Computed values

crystal, symmetry, theory, result
Au1 Ge1 La3 Se7, P63, r2SCAN+rVV10, √⟨u_c²⟩ of Se at 298 K 0.096 Å; square root of the mean-square displacement (MSD) of Se along an axis normal to c at 298 K 0.095 Å
Fe3 O8 Si2, P21/c, r2SCAN+U, √⟨u_a²⟩ of Fe at 298 K 0.074 Å; root mean square displacement (RMSD) of Fe along the crystallographic b axis at 298 K 0.067 Å; √⟨u_c²⟩ of Fe at 298 K 0.067 Å; √⟨u_a²⟩ of Si at 298 K 0.067 Å; root mean square displacement (RMSD) of Si along the crystallographic b axis at 298 K 0.061 Å; √⟨u_c²⟩ of Si at 298 K 0.060 Å
H5 Mn1 Rb3, I4/mcm, r2SCAN, √⟨u_c²⟩ of Rb at 298 K 0.168 Å; square root of the mean-square displacement (MSD) of Rb along an axis normal to c at 298 K 0.172 Å; √⟨u_c²⟩ of Mn at 298 K 0.130 Å; square root of the mean-square displacement (MSD) of Mn along an axis normal to c at 298 K 0.154 Å; √⟨u_c²⟩ of H at 298 K 0.240 Å; square root of the mean-square displacement (MSD) of H along an axis normal to c at 298 K 0.249 Å
K3 Na1 O6 Th2, C2/c, r2SCAN, √⟨u_a²⟩ of K at 298 K 0.131 Å; root mean square displacement (RMSD) of K along the crystallographic b axis at 298 K 0.138 Å; √⟨u_c²⟩ of K at 298 K 0.115 Å; √⟨u_a²⟩ of Na at 298 K 0.126 Å; root mean square displacement (RMSD) of Na along the crystallographic b axis at 298 K 0.126 Å; √⟨u_c²⟩ of Na at 298 K 0.152 Å
La6NiGe2S14, P3, r2SCAN, √⟨u_c²⟩ of S at 298 K 0.097 Å; square root of the mean-square displacement (MSD) of S along an axis normal to c at 298 K 0.096 Å
Y2Te2S, Ibam, r2SCAN+rVV10, √⟨u_a²⟩ of S at 298 K 0.089 Å; root mean square displacement (RMSD) of S along the crystallographic b axis at 298 K 0.157 Å; √⟨u_c²⟩ of S at 298 K 0.093 Å
double perovskite La2CoFeO6, R-3, r2SCAN+U, √⟨u_c²⟩ of La at 298 K 0.073 Å; square root of the mean-square displacement (MSD) of La along an axis normal to c at 298 K 0.070 Å; √⟨u_c²⟩ of Co at 298 K 0.052 Å; square root of the mean-square displacement (MSD) of Co along an axis normal to c at 298 K 0.052 Å; √⟨u_c²⟩ of Fe at 298 K 0.060 Å; square root of the mean-square displacement (MSD) of Fe along an axis normal to c at 298 K 0.060 Å
Ca2Cu2HfS5, C2/m, r2SCAN, √⟨u_a²⟩ of Ca at 298 K 0.111 Å; root mean square displacement (RMSD) of Ca along the crystallographic b axis at 298 K 0.092 Å; √⟨u_c²⟩ of Ca at 298 K 0.153 Å; √⟨u_a²⟩ of Cu at 298 K 0.111 Å; root mean square displacement (RMSD) of Cu along the crystallographic b axis at 298 K 0.117 Å; √⟨u_c²⟩ of Cu at 298 K 0.109 Å
Al1 H8 N4 Rb1, P4/n, r2SCAN+rVV10, √⟨u_c²⟩ of H at 298 K 0.191 Å; square root of the mean-square displacement (MSD) of H along an axis normal to c at 298 K 0.203 Å
Fe1 O11 P3 Si1, R-3c, r2SCAN+U, √⟨u_c²⟩ of O at 298 K 0.100 Å; square root of the mean-square displacement (MSD) of O along an axis normal to c at 298 K 0.098 Å
Na2PdCl4 (sodium tetrachloropalladate), P4/ncc, r2SCAN, √⟨u_c²⟩ of Na at 298 K 0.167 Å; square root of the mean-square displacement (MSD) of Na along an axis normal to c at 298 K 0.178 Å; √⟨u_c²⟩ of Pd at 298 K 0.142 Å; square root of the mean-square displacement (MSD) of Pd along an axis normal to c at 298 K 0.133 Å; √⟨u_c²⟩ of Cl at 298 K 0.178 Å; square root of the mean-square displacement (MSD) of Cl along an axis normal to c at 298 K 0.147 Å
O19 Sr8 V6, C2, r2SCAN+U, √⟨u_a²⟩ of Sr at 298 K 0.080 Å; root mean square displacement (RMSD) of Sr along the crystallographic b axis at 298 K 0.076 Å; √⟨u_c²⟩ of Sr at 298 K 0.080 Å; √⟨u_a²⟩ of V at 298 K 0.058 Å; root mean square displacement (RMSD) of V along the crystallographic b axis at 298 K 0.061 Å; √⟨u_c²⟩ of V at 298 K 0.058 Å
B1 F3 O1 Sr1, P21/c, r2SCAN, √⟨u_a²⟩ of O at 298 K 0.126 Å; root mean square displacement (RMSD) of O along the crystallographic b axis at 298 K 0.093 Å; √⟨u_c²⟩ of O at 298 K 0.075 Å; √⟨u_a²⟩ of F at 298 K 0.113 Å; root mean square displacement (RMSD) of F along the crystallographic b axis at 298 K 0.113 Å; √⟨u_c²⟩ of F at 298 K 0.110 Å
MnSbSe4, P2/m, r2SCAN+rVV10, √⟨u_a²⟩ of Mn at 298 K 0.120 Å; root mean square displacement (RMSD) of Mn along the crystallographic b axis at 298 K 0.090 Å; √⟨u_c²⟩ of Mn at 298 K 0.086 Å; √⟨u_a²⟩ of Sb at 298 K 0.134 Å; root mean square displacement (RMSD) of Sb along the crystallographic b axis at 298 K 0.088 Å; √⟨u_c²⟩ of Sb at 298 K 0.091 Å
Ba2GeP2, P21/c, r2SCAN+rVV10, √⟨u_a²⟩ of Ba at 298 K 0.108 Å; root mean square displacement (RMSD) of Ba along the crystallographic b axis at 298 K 0.102 Å; √⟨u_c²⟩ of Ba at 298 K 0.102 Å; √⟨u_a²⟩ of Ge at 298 K 0.096 Å; root mean square displacement (RMSD) of Ge along the crystallographic b axis at 298 K 0.105 Å; √⟨u_c²⟩ of Ge at 298 K 0.094 Å
Al5 O8, P63mc, r2SCAN, √⟨u_c²⟩ of Al at 298 K 0.066 Å; square root of the mean-square displacement (MSD) of Al along an axis normal to c at 298 K 0.059 Å; √⟨u_c²⟩ of O at 298 K 0.066 Å; square root of the mean-square displacement (MSD) of O along an axis normal to c at 298 K 0.063 Å
C2H3BF4LiN, P21/c, r2SCAN+rVV10, √⟨u_a²⟩ of C at 298 K 0.184 Å; root mean square displacement (RMSD) of C along the crystallographic b axis at 298 K 0.191 Å; √⟨u_c²⟩ of C at 298 K 0.182 Å; √⟨u_a²⟩ of N at 298 K 0.214 Å; root mean square displacement (RMSD) of N along the crystallographic b axis at 298 K 0.208 Å; √⟨u_c²⟩ of N at 298 K 0.187 Å
Hf1 Ho2 S5, Pnma, r2SCAN, √⟨u_a²⟩ of Ho at 298 K 0.083 Å; root mean square displacement (RMSD) of Ho along the crystallographic b axis at 298 K 0.076 Å; √⟨u_c²⟩ of Ho at 298 K 0.079 Å; √⟨u_a²⟩ of Hf at 298 K 0.074 Å; root mean square displacement (RMSD) of Hf along the crystallographic b axis at 298 K 0.069 Å; √⟨u_c²⟩ of Hf at 298 K 0.070 Å
Cs3AsO4, Pnma, r2SCAN, √⟨u_a²⟩ of Cs at 298 K 0.148 Å; root mean square displacement (RMSD) of Cs along the crystallographic b axis at 298 K 0.150 Å; √⟨u_c²⟩ of Cs at 298 K 0.152 Å; √⟨u_a²⟩ of As at 298 K 0.112 Å; root mean square displacement (RMSD) of As along the crystallographic b axis at 298 K 0.110 Å; √⟨u_c²⟩ of As at 298 K 0.111 Å
Au1 Sn1 Y1, P63mc, r2SCAN, √⟨u_c²⟩ of Y at 298 K 0.083 Å; square root of the mean-square displacement (MSD) of Y along an axis normal to c at 298 K 0.085 Å; √⟨u_c²⟩ of Au at 298 K 0.109 Å; square root of the mean-square displacement (MSD) of Au along an axis normal to c at 298 K 0.090 Å; √⟨u_c²⟩ of Sn at 298 K 0.083 Å; square root of the mean-square displacement (MSD) of Sn along an axis normal to c at 298 K 0.080 Å
Ag1 Rb2 Se4 V1, Fddd, r2SCAN+rVV10, √⟨u_a²⟩ of V at 298 K 0.103 Å; root mean square displacement (RMSD) of V along the crystallographic b axis at 298 K 0.131 Å; √⟨u_c²⟩ of V at 298 K 0.131 Å; √⟨u_a²⟩ of Se at 298 K 0.132 Å; root mean square displacement (RMSD) of Se along the crystallographic b axis at 298 K 0.163 Å; √⟨u_c²⟩ of Se at 298 K 0.158 Å
CrBr3 (chromium tribromide), R-3, r2SCAN+U+rVV10, √⟨u_c²⟩ of Cr at 298 K 0.122 Å; square root of the mean-square displacement (MSD) of Cr along an axis normal to c at 298 K 0.098 Å; √⟨u_c²⟩ of Br at 298 K 0.133 Å; square root of the mean-square displacement (MSD) of Br along an axis normal to c at 298 K 0.118 Å
pseudobrookite-type aluminum titanate, -, r2SCAN, √⟨u_a²⟩ of Al at 298 K 0.056 Å; root mean square displacement (RMSD) of Al along the crystallographic b axis at 298 K 0.058 Å; √⟨u_c²⟩ of Al at 298 K 0.067 Å; √⟨u_a²⟩ of Ti at 298 K 0.055 Å; root mean square displacement (RMSD) of Ti along the crystallographic b axis at 298 K 0.057 Å; √⟨u_c²⟩ of Ti at 298 K 0.054 Å
Mo1 O6 Sc1 Sn1, P42nm, r2SCAN+U, √⟨u_c²⟩ of O at 298 K 0.067 Å; square root of the mean-square displacement (MSD) of O along an axis normal to c at 298 K 0.077 Å
kermesite (Sb2OS2), P-1, r2SCAN+rVV10, √⟨u_a²⟩ of S at 298 K 0.123 Å; root mean square displacement (RMSD) of S along the crystallographic b axis at 298 K 0.110 Å; √⟨u_c²⟩ of S at 298 K 0.121 Å
RbCaBr3 (rubidium calcium bromide), Pnma, r2SCAN+rVV10, √⟨u_a²⟩ of Br at 298 K 0.174 Å; root mean square displacement (RMSD) of Br along the crystallographic b axis at 298 K 0.175 Å; √⟨u_c²⟩ of Br at 298 K 0.182 Å
Ag1 B2 O6 Sr2, C2/m, r2SCAN, √⟨u_a²⟩ of Ag at 298 K 0.112 Å; root mean square displacement (RMSD) of Ag along the crystallographic b axis at 298 K 0.072 Å; √⟨u_c²⟩ of Ag at 298 K 0.078 Å; √⟨u_a²⟩ of Sr at 298 K 0.106 Å; root mean square displacement (RMSD) of Sr along the crystallographic b axis at 298 K 0.096 Å; √⟨u_c²⟩ of Sr at 298 K 0.090 Å
As4 Ba2 Ga2 Sr1, C2/m, r2SCAN+rVV10, √⟨u_a²⟩ of Ga at 298 K 0.100 Å; root mean square displacement (RMSD) of Ga along the crystallographic b axis at 298 K 0.101 Å; √⟨u_c²⟩ of Ga at 298 K 0.110 Å; √⟨u_a²⟩ of As at 298 K 0.100 Å; root mean square displacement (RMSD) of As along the crystallographic b axis at 298 K 0.098 Å; √⟨u_c²⟩ of As at 298 K 0.105 Å
Cd2 Na4 O10 Si3, C2/c, r2SCAN, √⟨u_a²⟩ of Si at 298 K 0.080 Å; root mean square displacement (RMSD) of Si along the crystallographic b axis at 298 K 0.074 Å; √⟨u_c²⟩ of Si at 298 K 0.077 Å; √⟨u_a²⟩ of O at 298 K 0.107 Å; root mean square displacement (RMSD) of O along the crystallographic b axis at 298 K 0.104 Å; √⟨u_c²⟩ of O at 298 K 0.106 Å
Bi1 Sb7 Te12, C2/m, r2SCAN+rVV10, √⟨u_a²⟩ of Te at 298 K 0.117 Å; root mean square displacement (RMSD) of Te along the crystallographic b axis at 298 K 0.115 Å; √⟨u_c²⟩ of Te at 298 K 0.122 Å
Ag3 Sb1 Te4, Pmn21, r2SCAN+rVV10, √⟨u_a²⟩ of Ag at 298 K 0.220 Å; root mean square displacement (RMSD) of Ag along the crystallographic b axis at 298 K 0.222 Å; √⟨u_c²⟩ of Ag at 298 K 0.200 Å; √⟨u_a²⟩ of Sb at 298 K 0.137 Å; root mean square displacement (RMSD) of Sb along the crystallographic b axis at 298 K 0.133 Å; √⟨u_c²⟩ of Sb at 298 K 0.126 Å
K2 Mg1 O6 Se2, R-3m, r2SCAN, √⟨u_c²⟩ of K at 298 K 0.110 Å; square root of the mean-square displacement (MSD) of K along an axis normal to c at 298 K 0.151 Å; √⟨u_c²⟩ of Mg at 298 K 0.101 Å; square root of the mean-square displacement (MSD) of Mg along an axis normal to c at 298 K 0.085 Å; √⟨u_c²⟩ of Se at 298 K 0.089 Å; square root of the mean-square displacement (MSD) of Se along an axis normal to c at 298 K 0.084 Å